Simulation summary

Calculations on In_{Cd} in Ra₂CdBi₂ (C2/c, no. 15) (1-in-6 replacement) with MS-PBEl (remark: doubtful: it includes the strain energy of another functional's geometry) yield an energy of substitution of 0.39 eV.
Calculations on Al_{Si} (site 2 of 2) in W₂TiSi₂C₅ (P3m1, no. 156) (1-in-8 replacement) with DFT (PBEsol) yield an energy of substitution of -0.03 eV.
Calculations on S substituting for O in SrHOBr (C2/m) (1 in 8) with r2SCAN meta-GGA yield an energy of substitution of 3.02 eV.
Calculations on Si_{C} (site 1 of 2) in Hf₈C₃N₄ (C2/m, no. 12) (1-in-6 replacement) with HSE06 hybrid DFT yield an energy of substitution of 4.02 eV.
With r2SCAN meta-GGA, we obtain for Ge_{Ga} in SrGaSiH (P3m1, no. 156) (1-in-9 replacement) (remark: doubtful) an energy of substitution of 1.16 eV.
Calculations on Sn_{As} (site 2 of 3) in In₆PAs₅ (R3, no. 146) (1-in-20 replacement) with DFT (PBEsol) (remark: doubtful) yield an energy of substitution of 1.36 eV.
Calculations on Sb substituting for S (site 2 of 4) in Ag2ZnSiS4 (Pc) (1 in 16) with PBEsol+D3(BJ) (remark: doubtful: it includes the strain energy of another functional's geometry) yield an energy of substitution of 2.92 eV.
With DFT (PBEsol), we obtain for C_{N} (site 4 of 7) in Sc₄Al₃N₇ (Cm, no. 8) (1-in-21 replacement) an energy of substitution of 4.20 eV.
Calculations on Sn_{Ga} in V₆PtGa (Pm3̄, no. 200) (1-in-4 replacement) with DFT (PBEsol) yield an energy of substitution of 0.72 eV.
Calculations on Mn_{Zn} (6-fold site) in Zn₂Mo₃O₈ (P6₃mc, no. 186) (1-in-4 replacement) with r2SCAN meta-GGA (remark: doubtful: this method may have relaxed the cell to another structure than the given one) yield an energy of substitution of -0.98 eV.
Calculations on Cu_{Fe} in TiNbFe₄ (F4̄3m, no. 216) (1-in-16 replacement) with mBEEF (remark: doubtful: it includes the strain energy of another functional's geometry) yield an energy of substitution of 0.52 eV.
With PET-OMat-S (machine-learned potential), we obtain for Cr_{Ge} in Hf₃Ge₂ (P4/mbm, no. 127) (1-in-12 replacement) an energy of substitution of 2.43 eV.
With r2SCAN meta-GGA, we obtain for Ni_{Sn} in Sr2PbO4-type cadmium orthostannate (1-in-4 replacement) an energy of substitution of 3.47 eV.
Calculations on Tl_{In} (9-fold site) in La₃NiIn₅ (P31m, no. 157) (1-in-15 replacement) with SevenNet-0 (machine-learned potential) yield an energy of substitution of 0.25 eV.
With MACE-MPA-0 (machine-learned potential), we obtain for Y_{Pa} in PaP₂ (protactinium diphosphide) (P4/nmm, no. 129) (1-in-8 replacement) an energy of substitution of 0.17 eV.
Calculations on Sb_{Cd} in Cd₂ZnO₃ (Imm2, no. 44) (1-in-10 replacement) with DFT (PBEsol) yield an energy of substitution of 0.31 eV.
Calculations on Cl substituting for Te in Nb3Te (Pm-3n) (1 in 16) with DFT (PBEsol) (remark: doubtful) yield an energy of substitution of 2.28 eV.
With MACE-MPA-0 (machine-learned potential), we obtain for Ti_{Nb} in TaNb₂Mo₃ (P4/mmm, no. 123) (1-in-8 replacement) an energy of substitution of 0.13 eV.
Calculations on Sn_{In} (next to 4 As) in In₄AlN₂As₃ (Cm, no. 8) (1-in-12 replacement) with DFT (PBEsol) yield an energy of substitution of 0.12 eV.
Calculations on N_{O} (site 3 of 5) in MgCrO₄ (magnesium chromate(VI)) (C2/m, no. 12) (1-in-32 replacement) with r2SCAN+rVV10 yield an energy of substitution of 4.76 eV.
Calculations on Sb_{Ru} in CsCl-type ruthenium monoaluminide (1-in-16 replacement) with r2SCAN+rVV10 (remark: doubtful: it includes the strain energy of another functional's geometry) yield an energy of substitution of 1.53 eV.
With r2SCAN meta-GGA, we obtain for F substituting for O in BaSrHfNbO6 (F-43m) (1 in 24) (remark: doubtful) an energy of substitution of 1.00 eV.
With r2SCAN meta-GGA, we obtain for Ca_{Lu} in LiLuPdGe (F4̄3m, no. 216) (1-in-8 replacement) an energy of substitution of 0.61 eV.
Calculations on C_{N} (site 4 of 4) in Mg₂SnSiN₄ (P2₁, no. 4) (1-in-16 replacement) with r2SCAN+D3(BJ) yield an energy of substitution of 3.73 eV.